Q: What does RPBE on r2SCAN+rVV10 geometries give for a shorted FeCAP made of (111)-oriented Pca21 Hf0.5Zr0.5O2 and Ru(0001) electrodes (6 cation planes thick, ordered alloy, hcp Ru strained to fit the film, abrupt single-domain model, polarization counted from cubic fluorite, with 1/2 F added for each outermost cation at its top interface) (remark: not checked against measurements)?
A: The difference in average electron barrier height of the two interfaces (polarization up minus down) is 0.09 eV and the Eup − E_down per unit area is -0.03 J/m².

Task: estimate the r2SCAN+rVV10 result for a shorted FeCAP made of (001)-oriented Pca21 Hf0.5Zr0.5O2 and Mo(110) electrodes (abrupt single-domain model, ordered alloy of 8 cation layers, bcc Mo coherently strained to the film, cubic fluorite as the polarization reference, 1/2 ML of O added at the top interface (1 ML = one per outermost cation)) (remark: not checked against measurements).
Answer: difference in average electron barrier height of the two interfaces (polarization up minus down) 0.15 eV, Eup − E_down per unit area -0.16 J/m² and voltage on the top electrode that equalizes the depths of the two ferroelectric wells, to first order 0.15 V

Q: What does LDA on r2SCAN+rVV10 geometries give for a shorted PbTiO3-based FeCAP (P4mm phase, (001) orientation) with Pt(001) electrodes (17 cation planes thick, ending in PbO, fcc Pt strained to fit the film, abrupt single-domain model, with Ca in place of all the outermost cations at its top interface) (remark: not checked against measurements; carriers spilled into the film in r2SCAN+rVV10, so barriers and fields reflect a pinned band edge, not the interface)?
A: The difference in average electron barrier height of the two interfaces (polarization up minus down) is -0.75 eV.

Q: What does r2SCAN+rVV10 give for a shorted capacitor of polar (Pca21) Hf0.5Zr0.5O2 (001) between W(110) electrodes (8 cation planes thick, ordered alloy, bcc W strained to fit the film, abrupt single-domain model, polarization counted from cubic fluorite, with W in place of all the outermost cations and 1 O added for each outermost cation at its top interface) (remark: not checked against measurements)?
A: The difference in average electron barrier height of the two interfaces (polarization up minus down) is -0.67 eV, the Eup − E_down per unit area is -0.36 J/m² and the voltage on the top electrode that equalizes the depths of the two ferroelectric wells, to first order is 0.34 V.

Task: estimate the PBEsol on r2SCAN+rVV10 geometries result for a shorted capacitor of polar (Pca21) Hf0.5Zr0.5O2 (001) on Ti-ended TiN(111) and under W(110) (8 cation planes thick, ordered alloy, rock-salt TiN and bcc W strained to fit the film, abrupt single-domain model, polarization counted from cubic fluorite) (remark: not checked against measurements).
Answer: difference in average electron barrier height of the two interfaces (polarization up minus down) 0.51 eV and Eup − E_down per unit area -0.68 J/m²